formula & space group & case & method & result \\
\hline
OSiTi₃ & Cmcm & - & r²SCAN & computed energy gap 0.00 eV \\
Ba₈MgO₁₆Sn₇ & Cm & - & DD-r2SCANH with spin-orbit coupling & computed energy gap 2.43 eV \\
ReW₅ & Cmmm & dilute solid solution of copper & r²SCAN & solution energy of Cu 0.77 eV; E_sol(Cu) at the solubility limit 0.77 eV; ΔV_rel(Cu) -3.1 Å³; solution enthalpy difference (at saturation minus from the element) 0.00 eV \\
Ca₃InPd₃ & Cmcm & - & r²SCAN & computed energy gap 0.00 eV \\
CuIn2AsSe2 & I-4m2 & - & r2SCAN+rVV10 & bulk elastic modulus 63 GPa \\
HgTe₂Zn & P-4m2 & V_Zn (q = 0) defect, zinc-rich environment & r2SCAN+rVV10 & formation energy 1.84 eV \\
BaPbSi2O6 & Cmcm & (010) surface & r²SCAN & surface formation energy 0.66 J m-2 \\
CoSiTa & Pnma & - & r²SCAN & G-modulus 150 GPa; Young modulus 376 GPa \\